DFT results

- Ba<sub>3</sub>O<sub>9</sub>SnTi<sub>2</sub> in P4/mmm, tetragonal, at 8 GPa: WC volume 12.6 Å³/atom
- La<sub>2</sub>NP in P4/mmm, tetragonal: PBE volume 23.5 Å³/atom
- MgCdS2 in R3m, -1.5% biaxial strain in the (10-10) plane: PBE volume 24.5 Å³/atom
- BiLiO<sub>6</sub>Pb<sub>2</sub> in R3, rhombohedral: vdW-DF-C09 volume 14.2 Å³/atom
- TiVC2 in R-3m: LAK volume 9.7 Å³/atom
- Co<sub>2</sub>Fe<sub>2</sub>NiPt in P4mm, tetragonal, +1.2% isotropic strain within the (001) plane: SevenNet-0 (machine-learned potential) volume 12.2 Å³/atom
- ScAl5N6 in R3: PET-OMAD-S (machine-learned potential) volume 11.0 Å³/atom
- CdO<sub>4</sub>Zn<sub>3</sub> in P3m1, trigonal: PW91 volume 13.2 Å³/atom